First-principles data

YScAsSb [No. 160] / r2SCAN meta-GGA / lattice parameter along the a axis: 4.120 Å / unit-cell edge length c: 20.40 Å / density ρ: 5.490 g/cm³ / ⟨dNN⟩: 2.861 Å / Sb–neighbour distance averaged over the 6 closest atoms: 3.000 Å
chalcopyrite CdGeAs2, Fe substituting for Cd (Fe_{Cd}), 1 out of 8 / r2SCAN meta-GGA / lattice parameter along the a axis: 5.953 Å / unit-cell edge length c: 11.25 Å / ⟨d⟩ from the doped site to its 4 NNs: 2.480 Å / relative change in mean atomic volume: -1.524 %